Calculated properties

crystal, system, functional, remark, result
"AlN(0001), with NH2 on three in four of the top Al atoms and NH3 on the rest", "reaction N-H* + Mo(NMe2)4 → N-Mo(NMe2)3* + HNMe2 (Mo(NMe2)4 = tetrakis(dimethylamido)molybdenum), 1.00 nm² cell", r2SCAN+rVV10, not checked against measurements; the polar slab has an unscreened field, "overall reaction energy, separated reactants to separated products (annealed surface) -0.44 eV"
reaction Mo(N(CH3)2)4* → Mo(N(CH3)2)3* + N(CH3)2* on Mo(110), -, optB88-vdW//rev-vdW-DF2, this method puts whole depositions too far uphill, reaction energy with each species adsorbed separately -1.57 eV
Co(0001) with its terrace covered by 4.8 Br per nm², "etch step *CoBr + *Br → CoBr2(g) (the Co is an adatom, and takes Br from the terrace), 0.84 nm² cell", RPBE//r2SCAN+rVV10, not checked against measurements; the product is barely a minimum, "energy of reaction to the adsorbed products, desorption energy not included 0.06 eV"
cleavage of adsorbed SiF3CH3 into adsorbed SiF2CH3 and one F adatom on the Si-terminated (021) face of TiSi2 in the C49 structure (lattice constants ordered a < c < b), -, optB88-vdW//rev-vdW-DF2, not checked against measurements, reaction energy with each species adsorbed separately -0.23 eV
the reaction CH3C* → CH2C* + H* on Si-terminated TaSi2(10-12), -, rev-vdW-DF2, not checked against measurements, reaction energy with each species adsorbed separately 0.12 eV
CH3Cl(ads) → CH3(ads) + Cl(ads) on the Ir(111) surface, -, r2SCAN+rVV10//rev-vdW-DF2, not checked against measurements, reaction energy with each species adsorbed separately -1.14 eV
"surface reaction SiHCl2_ads → SiHCl_ads + Cl_ads on NiSi(111), Ni/Si termination", -, r2SCAN+rVV10//rev-vdW-DF2, not checked against measurements, reaction energy with each species adsorbed separately -0.65 eV
CF3CO* dissociation into CF3* and CO* on N-precovered Rh(111) (4.0 N/nm²), 1.01 nm² cell, rev-vdW-DF2, not checked against measurements, reaction energy with each species adsorbed separately -0.79 eV
HCO* → CH* + O* on Ru/Si-terminated RuSi(110) with the CsCl structure, -, r2SCAN+rVV10//rev-vdW-DF2, not checked against measurements, reaction energy with each species adsorbed separately -0.56 eV
reaction chain-C6* → CCCC* + C2* on Al-terminated γ-TiAl(110), chain-C6: a chain of bare carbon atoms, RPBE//rev-vdW-DF2, not checked against measurements, reaction energy with each species adsorbed separately 0.62 eV
the reaction CuI* + H* → Cu* + HI* on Cu(111), -, RPBE//rev-vdW-DF2, this method puts whole depositions too far uphill, reaction energy with each species adsorbed separately 1.48 eV
reaction RuCp(CO)* → Ru(CO)* + (Cp)* on Ru(10-15), -, optB88-vdW//rev-vdW-DF2, this method puts whole depositions too far uphill, reaction energy with each species adsorbed separately 0.21 eV
bond scission in SiH2I2* yielding SiH2I* + I* on Si-terminated CoSi2(111) after adsorption of an additional 16.1 Si atoms nm⁻², 1.12 nm² cell, optB88-vdW//rev-vdW-DF2, not checked against measurements, reaction energy with each species adsorbed separately -1.07 eV
amorphous Si3N4 with 4.3 NH2 and 4.3 NH per nm², "reaction Ru(chd)(CO)3 → RuC9H8O3(NH2)* (in which the surface's Si-N bond parts, with what it took from the surface in brackets; Ru(chd)(CO)3 = tricarbonyl(1,3-cyclohexadiene)ruthenium) at a full inhibitor layer of acetylacetone (enol) (bound by Hacac + NH2* → C5H7O2* + NH3; 3.4 per nm²), less one molecule per cell,, 1.16 nm² cell", ωB97M-V//r2SCAN+rVV10, not checked against measurements; its edge-sharing tetrahedra may be unusually reactive; one patch of a glass that a learned potential made; the slab has a lower form, "reaction energy before product desorption, relative to the separated reactants 0.32 eV"
bare (110) face of tungsten, "reaction [C2H5S]* + HfCl4 → Cl* + [C2H5S]HfCl3 at a full inhibitor layer of diethyl disulfide (bound by Et2S2 → 2 C2H5S*; 2.7 per nm²), 1.48 nm² cell", optB88-vdW//r2SCAN+rVV10, not checked against measurements, "reaction energy before product desorption, relative to the separated reactants -0.34 eV; reaction energy between isolated reactants and isolated products 0.95 eV"
amorphous Al2O3 with 7.2 OH/nm², "reaction O-H* + MoCl5 → O-MoCl4* + HCl, 1.11 nm² cell", HSE06-D3(BJ)//r2SCAN+rVV10, not checked against measurements; one patch of a glass that a learned potential made; other bonds change too; the slab has a lower form, "reaction energy before product desorption, relative to the separated reactants -2.40 eV; reaction energy between isolated reactants and isolated products -1.88 eV; desorption energy E_des of the gas-phase product 0.52 eV"
Ti(NH2)F* dissociation into TiF* and NH2* on the N/Ti-terminated TiN(100) surface, -, r2SCAN+rVV10//rev-vdW-DF2, this method puts whole depositions too far uphill, reaction energy with each species adsorbed separately 2.06 eV
amorphous SiO2 with 4.1 OH/nm², "reaction PhPO3H2 → C6H6O3P* + H* (by O-H scission, opening one of the surface's Si-O bonds; PhPO3H2 = phenylphosphonic acid), 1.45 nm² cell", rev-vdW-DF2//r2SCAN+rVV10, not checked against measurements; one patch of a glass that a learned potential made; the slab has a lower form, "reaction energy from the separated reactants to the adsorbed products, with the surface annealed -1.11 eV"
Al(CH3)2ClF* dissociation into Al(CH3)ClF* and CH3* on the Al/Ir-terminated IrAl(110) surface, -, optB88-vdW//rev-vdW-DF2, this method puts whole depositions too far uphill, reaction energy with each species adsorbed separately -0.79 eV
scission of SiCl3CH3* into SiCl2CH3* and Cl* on Si-terminated MnP-type RhSi(011) (cell axes ordered b < a < c), -, RPBE//rev-vdW-DF2, not checked against measurements, reaction energy with each species adsorbed separately -0.76 eV
Si27C18O45H54 model of porous organosilicate glass (SiCOH) with two methyls for every three silicon atoms, "reaction Si-CH3 + H2O → Si-OH + CH4 of one molecule with one Si-CH3 bond, at one 1.84 Å bond picked for a low transition state, with the attacked Si bonded to 3 O and 1 C, and the leaving C to 3 H and 1 Si at angles of 110°, 111° and 111° to the bond", r2SCAN+rVV10, this method missed its lab check on reaction energies; the glass is a bond-switching model; includes a lasting rearrangement of the glass, "net reaction energy (zero at infinitely separated molecule and glass, byproduct evolved as free gas, exothermic negative) -1.18 eV"
"surface reaction AlBrCl3_ads → AlBrCl2_ads + Cl_ads on Al3Sc(111), Al/Sc termination", -, rev-vdW-DF2, this method puts whole depositions too far uphill, reaction energy with each species adsorbed separately -0.72 eV
HCHO* dissociation to CH2* + O* on Si-terminated PtSi(011) (cell axes ordered b < a < c), -, RPBE//rev-vdW-DF2, not checked against measurements; the surface itself rearranges, reaction energy with each species adsorbed separately 0.31 eV
"amorphous Ta2O5 with 4.7 OH per nm², carrying the product of O-H* + Ru(tmm)(CO)3 → O-Ru(CO)3(tmm·H)*", "reaction Ru(CO)3(tmm·H)* + H2 → Ru(CO)2(tmm·H)(H2)* + CO, 1.27 nm² cell", r2SCAN+rVV10, not checked against measurements; one patch of a glass that a learned potential made; the slab has a lower form, "reaction energy before product desorption, relative to the separated reactants 0.76 eV; reaction energy between isolated reactants and isolated products 1.05 eV; desorption energy E_des of the gas-phase product 0.28 eV"
clean GaAs(110), "reaction Zn (adatom) + Ga (top layer) → Zn (top layer) + Ga (adatom) (an adatom's exchange into the top layer), 1.35 nm² cell", r2SCAN+rVV10, not checked against measurements, ΔrE 0.15 eV
reaction Co(CH2CHCH2)(CO)3* → Co(CH2CHCH2)(CO)2* + CO* on Co/Si-terminated CoSi(100) precovered with 3.8 CO per nm², 1.56 nm² cell, optB88-vdW//rev-vdW-DF2, this method puts whole depositions too far uphill; an adsorbed state may be short-lived, reaction energy with each species adsorbed separately -1.79 eV
the reaction IrCl(CO)2* → IrCl(CO)* + CO* on Si-terminated IrSi(011) (axes b < a < c), -, rev-vdW-DF2, this method puts whole depositions too far uphill, reaction energy with each species adsorbed separately 0.07 eV
"H-covered Si0.75Ge0.25(001)-2×1, coherently strained to Si (−1.0% in-plane strain)", "reaction H* + H* → H2(g) (recombinative desorption) at neighbouring atoms of two dimers in one row (Si-H and Si-H), 2.36 nm² cell", r2SCAN+rVV10, not checked against measurements; one random arrangement of the alloy, "E_rxn to fully separated products 2.34 eV; E_rxn, adsorbed final state, no desorption 2.30 eV; desorption energy E_des (gaseous product) 0.04 eV"
"hydroxylated monoclinic-phase HfO2 (-111), OH site density 2.3 per nm² terminal plus 2.3 per nm² bridging", "reaction O-H* + O-ZnEt* → (O)2Zn* + C2H6 (later ligand exchange; following O-H* + ZnEt2 → O-ZnEt* + C2H6; the grafted Zn is bonded to one O and one OH of the surface), 1.31 nm² cell", rev-vdW-DF2//r2SCAN+rVV10, not checked against measurements, "E_rxn to fully separated products 1.14 eV; reaction energy to infinitely separated products (best site among those sampled) 1.00 eV; E_rxn, adsorbed final state, no desorption 0.83 eV; desorption energy E_des (gaseous product) 0.31 eV"
MoO2_ads → MoO_ads + O_ads on silicon-terminated tetragonal MoSi2(112), -, r2SCAN+rVV10//rev-vdW-DF2, this method puts whole depositions too far uphill, reaction energy with each species adsorbed separately 0.42 eV
Si(111) whose top-layer Si atoms each carry one H, "etch step (*Si)GeI3 + H(g) → *Si• + GeHI3(g) (H• breaking the last Ge-Si back bond, from the Ge side), 1.15 nm² cell", HSE06-D3(BJ)//r2SCAN+rVV10, not checked against measurements; its electronic state is in doubt, "reaction energy from the separated reactants to the adsorbed products, before desorption -0.80 eV; desorption energy of the product molecule 0.72 eV"
amidinate ligand loss Al(Me-amd)I2* → AlI2* + Me-amd* on mixed Al/Rh-terminated RhAl(110), "Me-amd: N,N'-dimethylacetamidinate", RPBE//rev-vdW-DF2, this method puts whole depositions too far uphill; a bond is so stretched that an adsorbate may be little more than its pieces; a pose with a barely broken bond is lower, reaction energy with each species adsorbed separately 1.18 eV